First-principles data

The reaction [C4H9S]* + MoO2Cl2 → Cl* + [C4H9S]MoO2Cl at a full inhibitor layer of butanethiol (bound by BuSH + OH* → C4H9S* + H2O; 4.1 per nm²) on amorphous WO3 with 4.1 OH per nm² (a model of tungsten's native oxide) (1.46 nm² cell) was studied in HSE06-D3(BJ)//r2SCAN+rVV10 (remark: not checked against measurements; one patch of a glass that a learned potential made; the separated products may be too high), where its reaction energy (from the separated reactants to the separated products) equals 0.38 eV.
the gas-phase dissociative electron attachment e⁻ + InMe2(OMe) → InMe2 + OCH3⁻ was studied in ωB97M-V//ωB97X-D3(BJ) (remark: not checked against measurements), where its thermochemical threshold energy at 0 K equals 1.89 eV.
vacancy-compensated Gd-doped Pca2₁ ZrO2, Gd on 18.8% of cation sites and vacancies on 4.69% of O sites (stress-free, one Zr26Gd6O61 SQS, monodomain, 1 = long axis, 3 = polarization direction with fluorite as the nonpolar reference) was studied in r²SCAN (remark: not checked against measurements; the polar phase is strongly distorted; a more distorted form of the stress-free polar phase is lower; linear only in small strains), where its piezoelectric constant d31 equals 0.9 pm/V, its piezoelectric constant d32 equals -1.5 pm/V, its piezoelectric constant d15 equals 2.7 pm/V and its piezoelectric constant d24 equals 12.2 pm/V.
Within ωB97X-D3(BJ), gaseous Ir(NMe2)⁻ (doublet, anion of: (dimethylamido)iridium) is found to have a zero-point energy of 2.185 eV.
Within r2SCAN+rVV10, the 180° ferroelectric domain wall parallel to (100) in the polar orthorhombic (Pca2_1) phase of ZrO2 (with the tetragonal pattern reversed and the polar layers in register, at +1% biaxial strain across the polar axis) is found to have a mean bond length of Zr (inside a domain) of 2.170 Å, a mean bond length of Zr (at the wall) of 2.181 Å and a mean bond length of Zr (at the moving wall's transition state) of 2.171 Å.
Within ωB97X-D3(BJ), gaseous Ru(CO)4(thf)⁺ (doublet, cation of: tetracarbonyl(tetrahydrofuran)ruthenium) is found to have a highest Hirshfeld spin population on one carbonyl ligand of 0.08 and a Hirshfeld spin population on the tetrahydrofuran ligand of 0.03.
Within rev-vdW-DF2//r2SCAN+rVV10, the removal of one surface atom as InH3(g) on initially unpassivated InP(110) with hydrogen adsorbed to an areal density of 8.2 atoms/nm² (A = 1.47 nm² per surface cell) (remark: not checked against measurements; an upper bound) is found to have a removal energy (at the easiest site found, with any ligands taken from the surface) of 5.35 eV.
Within rev-vdW-DF2//r2SCAN+rVV10, acetic acid adsorbed on hydroxylated monoclinic HfO2(-111), with 2.3 terminal OH and 2.3 bridging OH per nm² (coverage 0.76 per nm², intact) (remark: not checked against measurements; at best metastable, as a reacted form is lower in r2SCAN+rVV10) is found to have an adsorption energy (negative if bound) of -1.46 eV.
CCHCH2CCCH2CH2CHO adsorbed on the Ru(0001) surface was studied in RPBE//rev-vdW-DF2 (remark: the same calculation in rev-vdW-DF2 missed its lab check), where its formation energy (against CH4(g), H2O(g) and H2(g)) equals 9.78 eV.
Within ωB97X-D3(BJ), gaseous Ru(CO)⁺ (quartet, cation of: carbonylruthenium) is found to have a zero-point energy of 0.207 eV.
the H-transfer step from adsorbed CH2 to the Ir(111) surface, CH2* → CH* + H* was studied in harmonic transition-state theory on r2SCAN+rVV10//rev-vdW-DF2 (remark: the same calculation in rev-vdW-DF2 missed its lab check on barriers; the saddle is mainly another motion than the bond's breaking), where its log10 of the forward rate constant in s⁻¹ (200 °C) equals 12.4, its log10 of the forward rate constant in s⁻¹ (300 °C) equals 12.4, its log10 of the forward rate constant in s⁻¹ (400 °C) equals 12.5 and its log10 of the backward rate constant in s⁻¹ (300 °C, per site at unit coverages) equals 4.3.
Within r2SCAN+rVV10, a free-standing (010) nanosheet of β-Ga2O3 (C2/m) containing 10 layers of cations (7 adsorbed H2O per face per 69 Å² surface unit cell, indices based on a 12.2 × 3.0 × 5.8 Å unit cell) (remark: not checked against measurements) is found to have a mean bond length of O bound to 3 cations (at the surface) of 1.90 Å, a mean Bader charge of O bound to 3 cations (at the surface) of -1.30 e, a mean bond length of OH bound to 1 cation (at the surface) of 1.90 Å, a mean Bader charge of OH bound to 1 cation (at the surface) of -0.68 e, a mean bond length of OH bound to 2 cations (at the surface) of 1.93 Å and a mean Bader charge of OH bound to 2 cations (at the surface) of -0.66 e.
A Zn atom (neighbours O at 1.85, 1.88, 2.08 and 2.09 Å; nearest metal In at 3.10 Å; 2.75 Å from the defect) at interstitial H (charge +1; as a hydroxyl; nearest metals In at 2.4 Å, In at 2.6 Å, Zn at 2.8 Å, Zn at 2.8 Å and Ga at 2.8 Å) in amorphous InGaZnO4 quenched at 270 K/ps was studied in HSE06 on r2SCAN geometries (remark: such values missed their lab check; a learned potential made the glass), where its quadrupole coupling C_Q of ⁶⁷Zn equals -32.2 MHz and its field-gradient asymmetry η equals 0.73.
the reaction Co(CH3CH(CH2)CH3)Cl* + H* → CoCl* + CH3CH(CH3)CH3* on Al/Co-terminated CoAl(110) was studied in optB88-vdW//rev-vdW-DF2 (remark: this method puts whole depositions too far uphill; the program warned about an electronic state), where its reaction energy (each species adsorbed separately) equals -0.34 eV.
Sn on Si's site next to a vacancy of O in α-quartz SiO2 (P3221) (charge +2, atom: O with 3 Si at 1.77 to 1.84 Å, 1.8 Å from the defect) was studied in r2SCAN ΔSCF (remark: such values missed their lab check; an unsure alignment), where its core-level O 1s binding-energy shift (relative to the perfect crystal) equals 3.39 eV and its initial-state part of the O 1s shift (relative to the perfect crystal) equals 3.82 eV.
Within harmonic transition-state theory on RPBE//rev-vdW-DF2, bond cleavage in MoO(NH3)(OH)* yielding MoO(NH2)(OH)* and H* on the Mo/N-terminated (001) facet of β-phase Mo2N (remark: the barrier may be too low, as DFT didn't follow the whole path) is found to have a log10 of the forward rate constant in s⁻¹ (200 °C) of 1.8, a log10 of the forward rate constant in s⁻¹ (300 °C) of 3.6, a log10 of the forward rate constant in s⁻¹ (400 °C) of 4.9 and a log10 of the backward rate constant in s⁻¹ (300 °C, per site at unit coverages) of 3.0.
Al(C2H5)2I surface species on an Al3Ta(110) slab with aluminum termination was studied in detailed balance with unit sticking on r2SCAN+rVV10//rev-vdW-DF2 (remark: the same calculation in rev-vdW-DF2 missed its lab check on binding energies; some starts fell apart, so it may be short-lived), where its log10 of the desorption rate constant in s⁻¹ (200 °C) equals -1.6, its log10 of the desorption rate constant in s⁻¹ (300 °C) equals 1.8 and its log10 of the desorption rate constant in s⁻¹ (400 °C) equals 4.2.
Within rev-vdW-DF2, an ordered monolayer of the carboxylic acid C5H10O2 (R-COOH → RCOO* + H*, R = butyl, H* on a surface anion) on bare anatase TiO2(101) (2.58 molecules per nm², 1 per cell) is found to have a number of gauche bonds in the tails of 0 per cell, a mean number of bonds to the surface of 2 per molecule and a mean bond length from the molecule's O to the surface's Ti of 2.08 Å.
Within RPBE, Ti at the Cu(111)/α-Al2O3(0001) coincidence interface with O-terminated α-Al2O3 (solute coverage 1 atom per 0.72 nm², 13:4 coincidence cell, 13.9° rotation, Al2O3 strained -4.2% and -4.2%) (remark: not checked against measurements; an idealized interface, with no sites tried inside the Al2O3; a lower, rearranged form isn't counted; the host has moments that may be an artifact) is found to have a segregation energy from a substitutional site in bulk Cu (negative if bound) (most stable site) of -5.47 eV.
CaPd2P2 (I4/mmm) was studied in r2SCAN with spin–orbit coupling + Boltzmann transport (remark: the same calculation in r2SCAN missed its lab check), where its phonon-limited resistivity at 673 K (along a) equals 74.6 μΩ cm, its phonon-limited resistivity at 673 K (along c) equals 28.9 μΩ cm and its phonon-limited resistivity at 673 K (averaged over directions) equals 48.8 μΩ cm.
Within ωB97M-V/SMD//B3LYP-D4, the aqueous cleavage of the As-O bond of As(OH)2-OAs(OH)2 (a cluster model of the native oxide of a III-V compound of As) by OH⁻ (3 further explicit waters, etchant at 1 mol/L, associative path) (remark: this method missed its lab check) is found to have a gas-phase electronic part of the Gibbs energy barrier at 25 °C of 157.6 kJ/mol, a continuum solvation part of the Gibbs energy barrier at 25 °C of -104.5 kJ/mol, a zero-point part of the Gibbs energy barrier at 25 °C of 0.2 kJ/mol, a thermal enthalpy part of the Gibbs energy barrier at 25 °C of 0.1 kJ/mol and an entropic (-TΔS) part of the Gibbs energy barrier at 25 °C of -0.8 kJ/mol.
Within r2SCAN+rVV10, the reaction Si-O + HF → Si-F + H-O of one molecule with one Si-O bond in Si2N2O glass (at the saddle point for cleaving one typical 1.61 Å bond of a 122° Si–O–Si bridge, attacked Si center with 3 O and 1 N ligands, leaving O linked to 2 Si) (remark: a learned potential made the glass; other bonds change too; the highest of 2 saddles; the attacked bond doesn't fully break) is found to have a Bader charge of the attacked Si of 3.20 e, a Bader charge of the leaving O of -1.57 e, a Bader charge of the molecule's F of -0.82 e and a Bader charge of the transferred H of 0.66 e.
wurtzite-structure Al0.67Sc0.33N with 6.25% cation-site occupancy by hafnium and 2.08% charge-compensating metal-site vacancies (no applied stress, one SQS realization with cell contents Al28Sc16Hf3N48) was studied in r2SCAN+rVV10, where its effective coordination number of Al equals 4.0, its mean bond length of Al equals 1.909 Å, its effective coordination number of Sc equals 4.0, its mean bond length of Sc equals 2.082 Å, its effective coordination number of Hf equals 4.2 and its mean bond length of Hf equals 2.067 Å.
a single H substituting for one O in amorphous In–Ga oxide of composition In:Ga = 1:1 (charge +1, H coordinated by Ga at 1.65 Å and In at 2.12 Å, nearest-neighbour O of H at 2.45 Å) was studied in r²SCAN (remark: a learned potential made the glass; this method's wavenumbers just missed their lab check), where its highest harmonic wavenumber of H equals 1609 cm-1 and its Bader charge of H equals -0.48 e.